Computed values

At the r²SCAN+rVV10 level, the (10-10) face of Ni<sub>3</sub>Co<sub>3</sub>W<sub>2</sub> in R32 (t<sub>film</sub> = 3.9 Å) (remark: doubtful: it includes the strain energy of another functional's geometry) shows a surface energy of 2.86 J/m2.
At the PBEsol level, the (101) surface of WFe5Al4 in P4/mmm (5.6 Å film) shows a surface energy of 2.79 J/m2.
According to r2SCAN, the (100) surface of Fe2Pt3 in Fdd2 (4.6 Å film) has a surface energy of 1.61 J/m2.
According to SevenNet-0 (machine-learned potential), the (11-20) surface of Fe5Ge in P-3m1 (4.0 Å film) has a surface energy of 1.70 J/m2.
At the r²SCAN+SOC level, the (110) face of Al<sub>3</sub>ZnY<sub>4</sub> in P4/mmm (t<sub>film</sub> = 10.0 Å) shows a surface energy of 1.13 J/m2.
According to optB88-vdW, the (110) face of GaNbHf<sub>2</sub> in P4/mmm (t<sub>film</sub> = 12.1 Å) (remark: doubtful: it includes the strain energy of another functional's geometry) has a surface energy of 1.92 J/m2.
According to PBEsol, the (010) face of AlZnZr<sub>2</sub> in Amm2 (t<sub>film</sub> = 6.7 Å) has a surface energy of 1.80 J/m2.
According to r2SCAN, the (11-20) face of disodium diselenide in P6<sub>3</sub>/mmc (t<sub>film</sub> = 7.0 Å) has a surface energy of 0.40 J/m2.
At the PBEsol level, the (110) surface of Au6InSn3 in Cmc21 (13.9 Å film) shows a surface energy of 0.60 J/m2.
According to SevenNet-0 (machine-learned potential), the (010) surface of HfRh6Al5 in Cmmm (6.3 Å film) has a surface energy of 1.71 J/m2.
At the r2SCAN level, the (110) face of PdNbTi<sub>2</sub> in P4/mmm (t<sub>film</sub> = 9.0 Å) shows a surface energy of 2.10 J/m2.
According to LDA, the (10-10) face of HfSc<sub>2</sub>Mg in R-3m (t<sub>film</sub> = 3.7 Å) (remark: doubtful: it includes the strain energy of another functional's geometry) has a surface energy of 1.42 J/m2.
According to r²SCAN+SOC, the (001) surface of Ta2Al in I41/amd (6.5 Å film) has a surface energy of 2.23 J/m2.
According to PBEsol, the (100) face of Pd<sub>8</sub>Cr in I4/mmm (t<sub>film</sub> = 8.2 Å) (remark: not the ground state) has a surface energy of 2.07 J/m2.
At the PBEsol level, the (010) face of Cr<sub>2</sub>Sc<sub>2</sub>CSi<sub>2</sub> in C2/m (t<sub>film</sub> = 8.6 Å) shows a surface energy of 2.51 J/m2.
At the HSE06 level, the (110) surface of CoPt5Ni4 in P4/mmm (7.6 Å film) (remark: doubtful: it includes the strain energy of another functional's geometry) shows a surface energy of 1.87 J/m2.
At the SevenNet-0 (machine-learned potential) level, the (010) surface of HfTi2SiO8 in Imm2 (9.7 Å film) shows a surface energy of 0.86 J/m2.
At the r2SCAN level, the (100) face of Pt<sub>2</sub>CaGeSi in P4/nmm (t<sub>film</sub> = 8.5 Å) shows a surface energy of 0.99 J/m2.
According to HSE06, the (100) face of AlCoNb in Pnma (t<sub>film</sub> = 12.1 Å) (remark: doubtful: it includes the strain energy of another functional's geometry) has a surface energy of 2.50 J/m2.
According to r2SCAN, the (10-11) face of Ga<sub>6</sub>Cu<sub>8</sub>Ni in R-3 (t<sub>film</sub> = 11.0 Å) has a surface energy of 1.26 J/m2.
According to PET-OMat-S (machine-learned potential), the (101) face of AuIrSr<sub>4</sub> in P4/mmm (t<sub>film</sub> = 8.5 Å) has a surface energy of 0.30 J/m2.
According to r2SCAN, the (001) face of cobalt diselenide in Fd-3m (t<sub>film</sub> = 9.6 Å) (remark: doubtful: it includes the strain energy of another functional's geometry) has a surface energy of 0.59 J/m2.
At the PET-OMat-S (machine-learned potential) level, the (100) surface of PrFeSi in P4/nmm (4.0 Å film) shows a surface energy of 1.31 J/m2.
According to MACE-MPA-0 (machine-learned potential), the (010) surface of W2Mo13 in P-1 (12.8 Å film) (remark: doubtful: a label or description may not fit the structure that was computed) has a surface energy of 3.08 J/m2.